Computed values

Co2HfSi2 in I4/mmm, +1.2% shear strain between [100] and [001]; PBEsol; minimum optical phonon frequency ω_min at the Γ point (imaginary modes negative): 140.2 cm-1
AgAlSeS in Cc; HSE06; calculated bandgap energy: 2.69 eV
2H-ZnS, shear strain of +2.25% between the [0001] and [11-20] directions; DD-r2SCANH; calculated bandgap energy: 3.88 eV [experimental value: unstrained ZnS (2H, P63mc): band gap 3.91 eV (2 K, gap at Gamma)]
Rb₂MgGeTe₄ in I-42m, No. 121, biaxially strained by -1.6% in the (100) plane; B3LYP; calculated lowest direct band-gap energy E_dir: 2.110 eV
CrGe2 in I4/mmm; PBEsol (remark: without LO-TO splitting); highest optical phonon frequency at Γ: 285 cm-1
RbIF₆ in R-3m, No. 166; HSE06+BSE; binding energy E_bind of the lowest momentum-direct exciton: 2.309 eV; lowest bright exciton energy: 2.961 eV; refractive index n at 589 nm with electron-hole interaction: 1.726
TiPtSSe₃ in P3m1, No. 156; LDA; average DOS within approximately ±0.2 eV of the Fermi level: 0.366 states/eV per atom
MgY₃N in Pm-3m, No. 221; r2SCAN; average DOS within approximately ±0.2 eV of the Fermi level: 1.014 states/eV per atom; shear modulus (VRH average): 51.23 GPa; Hill-averaged Young's modulus: 125.2 GPa; elastic tensor component C11: 130.3 GPa; elastic tensor component C12: 47.64 GPa; elastic tensor component C44: 59.13 GPa
TiMoRu2 in Cmcm; PBEsol; formation energy: -0.28 eV atom⁻¹
Hf3TaS6Se2 in C2/m; LDA (remark: doubtful: it includes the strain energy of another functional's geometry); formation energy: -1.45 eV atom⁻¹
wurtzite BeO, under uniaxial strain of +1.2% in the [1-100] direction; SevenNet-0 (machine-learned potential); ΔE vs. the undeformed cell: 1.085 meV atom⁻¹; uniaxial stress (tension positive): 4.081 GPa
RbNaCdTe₂ in I-4m2, No. 119; PBEsol; ΘD (elastic): 137.9 K